Computed values

When the reaction AsH3(g) → AsH2* + H* (dissociative adsorption) at the two atoms of one dimer (bare Si and bare Si) on clean Si(001)-2×1, with one Ge atom just under the site (2.36 nm² cell) is calculated with transition-state theory on r2SCAN+rVV10 (remark: this method missed its lab check on barriers), the log10 of the rate of crossing the barrier in s⁻¹ (from the gas at 1 Torr, per free site, 800 °C) is 4.4, the log10 of the rate of crossing the barrier in s⁻¹ (from the gas at 1 Torr, per free site, 1000 °C) is 4.2, the log10 of the rate constant of crossing the barrier in s⁻¹ (from the adsorbed state, 400 °C) is 8.8, the log10 of the rate constant of crossing the barrier in s⁻¹ (from the adsorbed state, 600 °C) is 9.7, the log10 of the rate constant of crossing the barrier in s⁻¹ (from the adsorbed state, 800 °C) is 10.3 and the log10 of the rate constant of crossing the barrier in s⁻¹ (from the adsorbed state, 1000 °C) is 10.7. We ran transition-state theory on r2SCAN+rVV10 on the etch step (*N)2(*NH)Si(NH2) + H2O(g) → (*N)(*NH)Si(NH2)(OH) + *NH (H2O breaking the Si-N back bond (to *N)) on a-Si3N4 with 4.3 NH2/nm² and 4.3 NH/nm² (at the silicon atom originally bound to nitrogen at 1.71, 1.71, 1.81 and 1.85 Å, with the 1.85 Å bond being cleaved, 1.16 nm² slab model) (remark: this method missed its lab check on barriers; a higher saddle may lie on the way; its edge-sharing tetrahedra may be unusually reactive; one patch of a glass that a learned potential made; one site of one small amorphous model; the surface is metastable, as it has a lower form) and found that its log10 of the rate of crossing the barrier in s⁻¹ (from the gas at 1 Torr, per free site, 250 °C) is -6.4, its log10 of the rate of crossing the barrier in s⁻¹ (from the gas at 1 Torr, per free site, 600 °C) is -3.3, its log10 of the rate constant of crossing the barrier in s⁻¹ (from the adsorbed state, 25 °C) is -12.5, its log10 of the rate constant of crossing the barrier in s⁻¹ (from the adsorbed state, 250 °C) is -2.1 and its log10 of the rate constant of crossing the barrier in s⁻¹ (from the adsorbed state, 600 °C) is 3.4. We ran transition-state theory on RPBE//r2SCAN+rVV10 on the reaction O-GaMe2* + NH3 → O-GaMe(NH2)* + CH4 (co-reactant's ligand exchange; following O-H* + GaMe3 → O-GaMe2* + CH4; the grafted Ga is bonded to one O and one OH of the surface) on α-cristobalite SiO2(101) surface with a single-silanol density of 4.9 nm⁻² (1.63 nm² slab cell) (remark: r2SCAN+rVV10 missed its lab check on barriers) and found that its log10 of the rate of crossing the barrier in s⁻¹ (from the gas at 1 Torr, per free site, 200 °C) is -5.5, its log10 of the rate of crossing the barrier in s⁻¹ (from the gas at 1 Torr, per free site, 300 °C) is -4.3, its log10 of the rate of crossing the barrier in s⁻¹ (from the gas at 1 Torr, per free site, 400 °C) is -3.4, its log10 of the rate constant of crossing the barrier in s⁻¹ (from the adsorbed state, 100 °C) is -6.4, its log10 of the rate constant of crossing the barrier in s⁻¹ (from the adsorbed state, 200 °C) is -2.7 and its log10 of the rate constant of crossing the barrier in s⁻¹ (from the adsorbed state, 300 °C) is -0.3. We ran transition-state theory on HSE06-D3(BJ)//r2SCAN+rVV10 with a ωB97M-V cluster correction on the etch step (*Si)SiH(OH)2 + HCl(g) → *SiH + SiHCl(OH)2(g) (HCl breaking the last Si-Si back bond) on Si(111) with a monolayer of H (one on each outermost Si atom) (periodic slab with a lateral area of 1.15 nm²) (remark: r2SCAN+rVV10 missed its lab check on barriers) and found that its log10 of the rate of crossing the barrier in s⁻¹ (from the gas at 1 Torr, per free site, 25 °C) is -18.0, its log10 of the rate of crossing the barrier in s⁻¹ (from the gas at 1 Torr, per free site, 250 °C) is -9.5, its log10 of the rate of crossing the barrier in s⁻¹ (from the gas at 1 Torr, per free site, 600 °C) is -4.8, its log10 of the rate constant of crossing the barrier in s⁻¹ (from the adsorbed state, 25 °C) is -12.4 and its log10 of the rate constant of crossing the barrier in s⁻¹ (from the adsorbed state, 250 °C) is -2.3.